## Cs2PtI6 (Fm-3m), +1.5% biaxial strain in the (111) plane
PBEsol results
energy relative to the unstrained structure: 1.183 meV per atom
average in-plane stress (tensile positive): 0.311 GPa

## corundum-type indium oxide, strained +2.25% in shear between [1-100] and [11-20]
PET-MAD-S 1.6 (machine-learned potential) results
energy relative to the unstrained structure: 1.390 meV per atom
shearing stress: 1.573 GPa

## Mg<sub>4</sub>ZnCdO<sub>6</sub> (C2, #5), under uniaxial strain of +2% in the [010] direction
PET-MAD-S 1.6 (machine-learned potential) results
energy relative to the unstrained structure: 3.075 meV per atom
axial stress under uniaxial loading (tensile positive): 4.733 GPa

## TcPdO4 (P21/c), +3% biaxial strain in the (001) plane, other dimensions held
PBEsol results
remark: doubtful: two programs disagree under PBEsol
energy relative to the unstrained structure: 20.34 meV per atom

## pyrite-type PbO2 (Pa-3), +1% biaxial strain in the (001) plane
MACE-MPA-0 (machine-learned potential) results
energy relative to the unstrained structure: 1.779 meV per atom
average in-plane stress (tensile positive): 2.075 GPa

## cadmium oxide (CdO) (Fm-3m, #225), biaxially strained by +2% in the (001) plane
PET-MAD-S 1.6 (machine-learned potential) results
energy relative to the unstrained structure: 6.511 meV per atom
average in-plane stress (tensile positive): 3.799 GPa

## IrCu<sub>4</sub>Ag (P3m1, #156), under uniaxial strain of +3% in the [11-20] direction
HSE06 results
energy relative to the unstrained structure: 6.337 meV per atom
axial stress under uniaxial loading (tensile positive): 5.070 GPa

## zinc silicate (Zn<sub>2</sub>SiO<sub>4</sub>) (I-42d, #122), under uniaxial strain of -3% in the [001] direction
rigid-ion Morse (force field) results
energy relative to the unstrained structure: 2.407 meV per atom
axial stress under uniaxial loading (tensile positive): -2.296 GPa

## TiRhCu2 (I4/mmm), +3% uniaxial strain along [100]
MACE-MPA-0 (machine-learned potential) results
energy relative to the unstrained structure: 3.312 meV per atom
axial stress under uniaxial loading (tensile positive): 2.793 GPa

## In<sub>6</sub>AlSb<sub>7</sub> (R3m, #160), under uniaxial strain of +1.5% in the [1-100] direction
SevenNet-0 (machine-learned potential) results
energy relative to the unstrained structure: 0.932 meV per atom
axial stress under uniaxial loading (tensile positive): 0.565 GPa

## 2H-BaNiO3 (P63/mmc), +2% biaxial strain in the (0001) plane, other dimensions held
PBEsol results
remark: doubtful: two programs disagree under PBEsol
energy relative to the unstrained structure: 6.457 meV per atom

## In<sub>3</sub>Al<sub>2</sub>Sb<sub>3</sub>As<sub>2</sub> (Cm, #8), biaxially strained by -1% in the (001) plane
r²SCAN results
energy relative to the unstrained structure: 1.788 meV per atom
average in-plane stress (tensile positive): -0.963 GPa

## MgZnS<sub>2</sub> (P-4m2, #115), +1.5% biaxial strain in (001), no Poisson relaxation
LDA results
energy relative to the unstrained structure: 4.055 meV per atom
average in-plane stress (tensile positive): 2.184 GPa

## GaBN<sub>2</sub> (P-4m2, #115), uniaxial strain ∥ [110]: +2%, transverse dimensions constant
r²SCAN results
energy relative to the unstrained structure: 4.107 meV per atom
axial stress under uniaxial loading (tensile positive): 8.308 GPa

## Ta<sub>2</sub>W<sub>4</sub>Mo (R-3m, #166), under uniaxial strain of +2.4% in the [0001] direction
EAM (force field) results
energy relative to the unstrained structure: 8.883 meV per atom
axial stress under uniaxial loading (tensile positive): 7.119 GPa

## CdZnO<sub>2</sub> (P3m1, #156), uniaxial strain ∥ [1-100]: +1%, transverse dimensions constant
r²SCAN results
energy relative to the unstrained structure: 0.583 meV per atom
axial stress under uniaxial loading (tensile positive): 1.444 GPa